First-principles data

Calculations on a neutral As vacancy (site 2 of 3) in InAl7P5As3 in Cm (32-atom cell) with DFT-PBEsol (remark: doubtful) yield a net spin moment of the cell of 0.112 μB and a largest spin moment on one atom of 0.014 μB.
Calculations on Y2IrSi2(1 0 0) surface in P4/mbm, tetragonal (12.9 Å slab) with SCAN+rVV10 yield a calculated band gap of 0.0 eV.
Calculations on the (110) surface of Ta3MoSi2 in Fmm2 (8.7 Å film) with rev-vdW-DF2 yield a density of states within about 0.2 eV of the Fermi level of 0.719 states/eV per atom.
Calculations on a neutral Cu vacancy in Sr2CaCu2 in P4/mbm (30-atom cell, from the pure elements) with r2SCAN+D3(BJ)-ATM yield a formation energy of 0.3 eV.